First-principles data

crystal & symmetry & case & functional & remark & result \\
\hline
amorphous HfO$_{2}$ surface at a coverage of 6.7 OH per nm² & - & C atom (bonded to 3 H and Si) of intact adsorbed SiMeCl3, coverage 0.84 per nm² & PBEsol ΔSCF on r2SCAN+rVV10 geometries & its lab check passed, but had no case like this; one small patch, and a learned potential made the glass; at best metastable, as a reacted form is lower; a bond of the surface opens & E$_{B}$(C 1s) (adsorbate-free surface E$_{vac}$ = 0, calibrated to one experimental line) 289.06 eV \\
monoclinic (P21/c) Hf$_{0.5}$Zr$_{0.5}$O$_{2}$ with La on 3.12% of cation sites and H on 1.56% of anion sites & - & stress-free, one quasi-random Zr16Hf15LaO63H cell & r2SCAN+rVV10 & not checked against measurements & shortest pseudocubic lattice parameter 5.128 angstrom; pseudocubic lattice parameter b$_{pc}$, with a$_{pc}$ ≤ b$_{pc}$ ≤ c$_{pc}$ 5.220 angstrom; pseudocubic long-axis length 5.284 angstrom \\
amorphous SiO$_{2}$ surface at a coverage of 4.1 OH per nm² & - & surface O atom (bonded to Si, and to Ru of the adsorbate; 1.1 Å below the adsorbate-free surface's top heavy atom; one of 2 alike) beside the adsorbed product of the step O-H* + O-Ru(EtCp)* → (O)2Ru* + EtCpH (earlier: Ru(EtCp)(dmpd) binds at O-H and loses dmpd as Hdmpd; dmpd = 2,4-dimethylpentadienyl), coverage 0.69 per nm² & r2SCAN ΔSCF on r2SCAN+rVV10 geometries & its lab check passed, but had no case like this; one small patch, and a learned potential made the glass; the surface is metastable, as it has a lower form; the product may have lower forms & E$_{B}$(O 1s) (adsorbate-free surface E$_{vac}$ = 0, calibrated to one experimental line) 536.63 eV; O 1s BE shift from the substrate signal -1.57 eV; initial-state component of the O 1s binding energy shift with respect to the substrate line -0.79 eV; final-state term of ΔE$_{B}$(O 1s) relative to the substrate peak -0.78 eV \\
non-crystalline In–Ga–Zn oxide with [In]:[Ga]:[Zn] = 1:1:2 & - & Ga atom (neighbours O at 1.79, 1.85, 1.86 and 1.90 Å; nearest metal In at 2.99 Å; 2.53 Å from the defect) at interstitial H (charge +1; as a hydroxyl; nearest metals Ga at 2.5 Å, In at 2.7 Å, Zn at 2.7 Å, Zn at 2.7 Å and Zn at 2.9 Å) & LAK on r2SCAN geometries & such values missed their lab check; a learned potential made the glass & C_Q(⁷¹Ga) -24.5 MHz; asymmetry η$_{Q}$ of the quadrupole coupling tensor 0.63 \\
metathesis reaction MoH$_{2}$Cl$_{2}$ + AlH$_{3}$ → MoH$_{3}$Cl + AlH$_{2}$Cl in the gas phase & - & - & r2SCAN-D4//ωB97X-D3(BJ) & not checked against measurements & ΔH$_{r}$(T = 298 K) -11.7 kJ/mol \\
I-Si(100) surface (2×1, 1 I on each dimer atom) & - & etch step F2(g) → F (on a further I) + F (on a further I), with none of the surface's bonds parted, and I-I formed (the first reaction of F2 near the Si-Si dimer bond of (*Si)2(*SiI)SiI), 1.18 nm² cell & r2SCAN+rVV10 & this method missed its lab check on barriers; another bond may react more easily; includes the strain of a crowded layer; no saddle was found & forward barrier from the starting geometry of the path 0.00 eV \\
hafnium nitride (HfN) & #225 & Sn$_\text{Hf}$ center & optB86b-vdW on r2SCAN geometries & not checked against measurements & Sn impurity formation energy, referenced to bulk Sn and bulk Hf 6.45 eV \\
adsorbate-free Co(0001) & - & surface Co atom (bonded to 9 Co, and to Ti of the adsorbate; 0.1 Å below the adsorbate-free surface's top heavy atom) beside the adsorbed product of the step TiCl4 → TiCl3* + Cl*, coverage 1.19 per nm² & r2SCAN ΔSCF on r2SCAN+rVV10 geometries & its lab check passed, but had no case like this; the product may have lower forms; about the mean of a spin-split line & Co 2p3/2 BE shift from the substrate signal 0.17 eV; initial-state component of the Co 2p3/2 binding energy shift with respect to the substrate line -0.08 eV; final-state term of ΔE$_{B}$(Co 2p3/2) relative to the substrate peak 0.25 eV \\
unsupported 6-cation-layer Hf$_{0.5}$Zr$_{0.5}$O$_{2}$ ($\bar{1}$11) slab cleaved from the monoclinic P21/c phase & - & Hf and Zr in alternate planes, bare, doped with 1 N for O and 1 F for O per 44 Å² cell, dopants in the outermost cation layer & r2SCAN+rVV10 & not checked against measurements; the k-mesh can miss a band edge & ionisation potential of the dopant-side surface 6.45 eV; VBM depth below the far-side vacuum level 6.84 eV; surface electron affinity on the side of the slab closer to the dopants 2.51 eV; electron affinity χ on the far side of the film 2.90 eV; calculated VBM–CBM gap (counting any surface states) 3.94 eV \\
an extra Ni atom in phosphosilicate glass with one P to eight Si & - & charge +1, mean over cells' lowest sites & DFT (r2SCAN) & this method missed its lab check; the glass is a bond-switching model & nearest-neighbor distance of Ni 1.93 angstrom \\
HfSiO4 & I41/amd & Al on Si's site next to P on Si's site, charge -1, spin 1/2, about C1 symmetry, nucleus: Al with 4 O at 1.72 to 1.73 Å, part of the defect, 3.75 Å from the atom with the most spin & r2SCAN on HSE06 geometries & this charge is never the stable one; the isotropic part lacks core polarization & ²⁷Al Fermi contact coupling A$_{iso}$ -0.20 MHz; ²⁷Al anisotropic hyperfine constant b (A∥ = a + 2b) 0.24 MHz \\
4H-SiC & - & As$_\text{Si}$-H$_\text{i}$ associate, on the hexagonal site of Si, net spin 0 μB at charge +2 and 1 μB at charge +1, in a metastable form at charge +1 & DFT (r2SCAN) & one charge is never the lowest (negative U); the pair isn't bound at some charges & offset ΔQ of the potential energy curve minima for charge states +2 and +1 1.68 amu^½ Å; ΔR$_{max}$ between charge states +2 and +1 1.12 angstrom \\
HfO2/SiO2 on Si0.75Ge0.25(001) strained to Si & - & O atom (bonded to 1 Si at 1.63 Å and 1 Hf at 1.96 Å with an angle of 128°; 4.2 Å from the defect's centre; 2.0 Å into the amorphous SiO2 from the SiO2/HfO2 interface nearest the channel's upper face) at a Si dangling bond (backed by two Si and one Ge) with added Cl (charge 0; 0.5 Å into the amorphous SiO2 from the Si0.75Ge0.25/SiO2 interface at the channel's upper face) in a stack & r2SCAN ΔSCF on HSE06 geometries & atoms' shifts narrowly missed their lab check; one small model of the interface; the alloy is an ordered stand-in; without the defect, a final state kept from drawing electrons into an empty level; a final state kept from drawing electrons into an empty level & O 1s binding energy shift with respect to the same atom without the defect -0.10 eV \\
amorphous In2O3 & - & O atom (bonded to 3 In at 2.12 to 2.16 Å), defect-free, quenched sample 7 & HSE06 on r2SCAN geometries & such values missed their lab check; a learned potential made the glass & ¹⁷O QCC (C_Q) 4.14 MHz \\
an N vacancy near the interface of Si3N4 on GaN(1-100) & - & 5.2 Å into the amorphous Si3N4 from interface 2, at a site bonded to 3 Si & TASK & one site in one model; a metastable level in HSE06; its rebonding leaves an atom further out short of a bond; the same calculation in HSE06 missed its lab check & thermodynamic charge transition level ε(+3/+2) referenced to the GaN valence band maximum 2.47 eV; thermodynamic charge transition level ε(+2/+1) referenced to the GaN valence band maximum 1.93 eV \\
ordered Sc$_{0.125}$Al$_{0.875}$N & #8 & Pb$_\text{Al}$ center, an ordered alloy, on the 2a site with 4 N neighbours at a mean 1.91 Å & DD-RSH-CAM & spin-orbit coupling matters here, and is left out; a charge may not be stable; this method missed its lab check & (2−/−) charge transition level above the VBM 5.71 eV; (2−/−) charge transition level below the CBM 0.29 eV; (3−/2−) charge transition level above the VBM 5.98 eV; (3−/2−) charge transition level below the CBM 0.03 eV \\